DFT results

1. Hf$_{3}$TiC$_{4}$ (hafnium titanium carbide) (Pm-3m): MACE-MPA-0 (machine-learned potential) cell volume per atom 12 Å³/atom
2. Ti$_{4}$O$_{5}$ (titanium oxide) (I4/m), pressurized to 6 GPa: PBE density of states N(E) averaged over approximately E$_{F}$ ± 0.2 eV 0.429 states/eV per atom
3. BaPtAs (barium platinum arsenide) (P2$_{1}$3): PBE (remark: doubtful: it includes the strain energy of another functional's geometry) ΔE$_{f}$ -1.0 eV per atom
4. KBiHf2O6 (Pmm2), -1.5% uniaxial strain along [010]: HSE06@PBE computed smallest direct gap 4.977 eV
5. GaAlAs$_{2}$ (gallium aluminum arsenide) (Cm), -0.75% axial strain in the [100] direction: PBEsol d$_{max}$ from Ga to its first coordination shell 2.466 angstrom, mean transverse normal strain 0.161 %
6. ZnMnOS (P3m1): HSE03 magnetization M 1.2 μ_B/atom
7. Ba$_{3}$ZrHf$_{2}$O$_{9}$ (barium zirconium hafnium oxide) (P4/mmm), -1.5% axial strain in the [001] direction: LDA energy relative to the unstrained structure 3.658 meV/atom, tension-positive uniaxial stress -5.449 GPa
8. MoCr2Si6 (C222), +0.5% biaxial strain in the (001) plane: PBE cell volume per atom 13 Å³/atom